DFT results

Formula & Symmetry & System & Method & Remark & Result & measured \\
\hline
Pt2Ga3 & P-3m1 & - & PBEsol+SOC & - & density of states within about 0.2 eV of the Fermi level 0.228 states/eV per atom & - \\
KFe2Sb2 & I4/mmm & - & DFT (PBE) & doubtful: it includes the strain energy of another functional's geometry & formation energy -0.01 eV per atom & - \\
Sn5MgSe6 & P4mm & - & DFT-LDA & doubtful: the gap is so narrow that the bands may be crossed or inverted & calculated smallest direct gap 0.434 eV & - \\
La2PbGeO6 & P4/mmm & - & WC & - & formation energy -1.93 eV per atom & - \\
NbMo & Cmmm & - & DFT (PBE) & - & lattice constant a 3.230 Å; lattice constant b 4.602 Å; lattice constant c 4.528 Å; density 9.320 g/cm³; mean distance to the nearest neighbour 2.781 Å; shortest distance from Nb to its first shell of neighbours 2.781 Å & - \\
β-Si3N4 & - & -1.5% biaxial strain in the (0001) plane & DFT (PBE) & - & strain normal to the (0001) plane 0.663 % & - \\
SnGeSi2O8 & P1 & -0.75% uniaxial strain along [001] & DFT (PBEsol) & - & mean electron effective mass 1.00 electron masses & - \\
Hf2ZrTi2N5 & Imm2 & - & PW91 & - & density of states within about 0.2 eV of the Fermi level 0.351 states/eV per atom & - \\
In2GaAlO6 & R3 & -3% biaxial strain in the (0001) plane & SevenNet-0 (machine-learned potential) & - & energy relative to the unstrained cell 23.60 meV/atom; mean in-plane stress, positive in tension -11.66 GPa & - \\
Zr3TiN4 & R-3m & - & PET-OMat-S (machine-learned potential) & - & volume 11.5 Å³ per atom & - \\
Cu2ZnHfS4 & I-4 & - & DFT (PBE) & - & calculated smallest direct gap 1.601 eV & - \\
SrHfO3 & Cmcm & - & DFT (PBEsol) & - & formation energy -3.51 eV per atom & SrHfO3 (Pnma): formation enthalpy = -426.26 kcal/mol (298 K) \\
MgCdZnO3 & P3m1 & -1% biaxial strain in the (11-20) plane & DFT-LDA & - & volume 10.4 Å³ per atom & - \\
ScCu2InO4 & P-3m1 & - & PBE+U+D3(BJ)-ATM & doubtful & hole mass (harmonic mean over directions) 2.157 m_e & - \\
cubic perovskite SrCoO3 & - & spins alternating (110) planes & AM05 & - & density of states within about 0.4 eV of the Fermi level 0.870 states/eV per atom; largest spin moment on one atom 1.818 μB & SrCoO3 (cubic perovskite, Pm-3m): ordered moment = 2.1 μB (polycrystal, for Co, electrochemical synthesis) \\
TlKPb2I6 & P4/mmm & - & HSE06 hybrid DFT & - & calculated band gap 1.95 eV & - \\
Mo3TlN & Pm-3m & on the lattice of Ti3TlN & PET-OMat-S (machine-learned potential) & - & bulk modulus 208 GPa & - \\
ZrHfSi2 & Pmmm & - & DFT (PBE) & - & formation energy -0.50 eV per atom & - \\
GeSi4C4Sn & Imm2 & -2% biaxial strain in the (001) plane & MACE-MPA-0 (machine-learned potential) & - & energy relative to the unstrained cell 7.542 meV/atom; mean in-plane stress, positive in tension -4.774 GPa & - \\
KBiHf2O6 & Pmm2 & -1.5% uniaxial strain along [100] & DFT (PBEsol) & - & lattice constant a 4.007 Å; lattice constant b 8.280 Å; lattice constant c 4.153 Å; density 8.448 g/cm³; mean distance to the nearest neighbour 2.130 Å; shortest distance from O to its first shell of neighbours 1.986 Å & - \\
Pb3HgMgTe5 & R3m & at 6 GPa & revPBE & - & calculated band gap 0.00 eV & - \\
Pb4SSeTe2 & Pmm2 & +1.6% biaxial strain in the (001) plane & DFT (PBE) & - & hole mass (harmonic mean over directions) 0.134 m_e; energy relative to the unstrained cell 4.052 meV/atom; mean in-plane stress, positive in tension 1.238 GPa & - \\
GeSiO4 & F-43m & - & DFT-LDA & - & bulk modulus 134 GPa & - \\
SnGe4SeTe4 & R3m & -2.4% biaxial strain in the (0001) plane & rev-vdW-DF2 & - & calculated band gap 0.21 eV & - \\